{"compound": "CsAu2P", "space_group": "No. 63", "method": "MACE-MPA-0 (machine-learned potential)", "lowest zone-center optical phonon frequency (negative if imaginary) [cm^-1]": 26.46}
{"compound": "dittmarite-type KH2NiPO5", "method": "PBEsol", "lowest zone-center optical phonon frequency (negative if imaginary) [cm^-1]": 90.98}
{"compound": "Hf2TiRh3", "space_group": "No. 123", "method": "PBEsol", "lowest zone-center optical phonon frequency (negative if imaginary) [cm^-1]": 59.68}
{"compound": "Ta2WMn", "space_group": "No. 51", "method": "MACE-MPA-0 (machine-learned potential)", "lowest zone-center optical phonon frequency (negative if imaginary) [cm^-1]": 89.30}
{"compound": "WMoIrAg", "space_group": "No. 51", "method": "PBEsol", "lowest zone-center optical phonon frequency (negative if imaginary) [cm^-1]": 78.29}
{"compound": "MgAu7Al2", "space_group": "No. 139", "method": "PBEsol", "lowest zone-center optical phonon frequency (negative if imaginary) [cm^-1]": 48.20}
{"compound": "NbSn3S8", "space_group": "No. 12", "method": "rVV10", "lowest zone-center optical phonon frequency (negative if imaginary) [cm^-1]": -69.16}
{"compound": "MgMn2Cl6", "space_group": "No. 12", "method": "rVV10", "remark": "not the ground state", "lowest zone-center optical phonon frequency (negative if imaginary) [cm^-1]": 57.78}